A neutral vacancy on the Mg sublattice (V_{Mg}) in Mg3NH3 in Pm-3m, no. 221 (56-atom cell) was studied in r2SCAN+D3(BJ) (remark: doubtful), where its net spin moment of the cell equals 2 μB.